According to r2SCAN, a neutral vacancy on the Ga sublattice in Ga1 P1 Rb1 [C2/m] (calculated in a cell of 36 atoms) (remark: doubtful) has a total magnetic moment per cell of 0.500 μ_B and a largest local spin magnetic moment μ$_{spin}$ of 0.120 μ_B.
At the r2SCAN level, a Pb-for-Bi substitution in Al2 Bi1 La1 O6 [R3] (1 in every 4 substituted) shows a total magnetic moment per cell of 1 μ_B and a largest local spin magnetic moment μ$_{spin}$ of 0.180 μ_B.
According to r2SCAN+D3(BJ), Ag substituting for Si (site 1 of 2) in SiSe2 [P21/c] (6.25% Ag) has a total magnetic moment per cell of 1 μ_B and a largest local spin magnetic moment μ$_{spin}$ of 0.178 μ_B.
At the PBEsol level, a Hg-for-Ga substitution in Ga2 Mn1 O8 W1 [Cmmm] (1 in every 8 substituted) (remark: doubtful) shows a total magnetic moment per cell of 11 μ_B.
At the PBEsol level, a F-for-O substitution (site 4 of 4) in Ba1 O6 Sn1 Ti2 [P4mm] (1 in every 24 substituted) (remark: doubtful) shows a total magnetic moment per cell of 0.111 μ_B and a largest local spin magnetic moment μ$_{spin}$ of 0.015 μ_B.
According to r2SCAN+D3(BJ), a neutral Ti vacancy (site 2 of 3) in H2Ti6O13 [C2/m] (42-atom cell) has a total magnetic moment per cell of 4 μ_B and a largest local spin magnetic moment μ$_{spin}$ of 0.714 μ_B.
According to rVV10, Hg substituting for In (4-fold site) in In3AlSe6 [Cm] (1 in 12) (remark: doubtful) has a total magnetic moment per cell of 0.986 μ_B.
At the PBEsol+D3(BJ) level, a Na-for-Ca substitution in Ba1 Ca2 Mg1 O8 Si2 [P$\bar{3}$] (1 in every 6 substituted) shows a total magnetic moment per cell of 0.999 μ_B and a largest local spin magnetic moment μ$_{spin}$ of 0.159 μ_B.
At the PBEsol level, Ge substituting for Sb in Cs4Au2AsSb [Amm2] (1 in 4) shows a total magnetic moment per cell of 1 μ_B and a largest local spin magnetic moment μ$_{spin}$ of 0.192 μ_B.
According to PBEsol, P substituting for C (next to 1 H) in ZnC4H2O4 [C2/c] (4.17% P) has a total magnetic moment per cell of 1 μ_B and a largest local spin magnetic moment μ$_{spin}$ of 0.134 μ_B.
According to r2SCAN, a Mo-for-Ag substitution in Ag1 B1 C4 N4 [P$\bar{4}$3m] (1 in every 4 substituted) has a total magnetic moment per cell of 1 μ_B and a largest local spin magnetic moment μ$_{spin}$ of 0.243 μ_B.
According to N12, a Sc-for-W substitution (next to 6 S) in ordered W$_{0.5}$Mo$_{0.5}$S$_{1.25}$Te$_{0.75}$ [P3m1] (1 in every 6 substituted) (remark: doubtful) has a total magnetic moment per cell of 0.013 μ_B and a largest local spin magnetic moment μ$_{spin}$ of 0.002 μ_B.
At the PBEsol+SOC level, a neutral vacancy on the Mg sublattice (6-fold site) in ordered Mg$_{1.5}$Zn$_{0.5}$SnO$_{4}$ [Imm2] (calculated in a cell of 28 atoms) shows a total magnetic moment per cell of 2 μ_B, a largest local spin magnetic moment μ$_{spin}$ of 0.390 μ_B and a maximum absolute local orbital moment of 0.003 μ_B.
According to r2SCAN, a H-for-O substitution (site 3 of 4) in Ruddlesden–Popper Ca$_{3}$Mn$_{2}$O$_{7}$ [Cmc2$_{1}$] (1 in every 28 substituted) (remark: not the ground state) has a total magnetic moment per cell of 25 μ_B and a largest local spin magnetic moment μ$_{spin}$ of 2.855 μ_B.
At the TASK level, a neutral Cs vacancy in CsPbIrH6 [P3m1] (72-atom cell) shows a total magnetic moment per cell of 1.004 μ_B and a largest local spin magnetic moment μ$_{spin}$ of 0.158 μ_B.
At the PBEsol level, a neutral vacancy on the Si sublattice (next to 3 C and 1 Ge) in ordered Ge$_{2.5}$Si$_{2.5}$C [P3m1] (calculated in a cell of 36 atoms) (remark: doubtful: the moment doesn't fit the electron count, so bands are partly filled on this k-mesh) shows a total magnetic moment per cell of 0.873 μ_B and a largest local spin magnetic moment μ$_{spin}$ of 0.061 μ_B.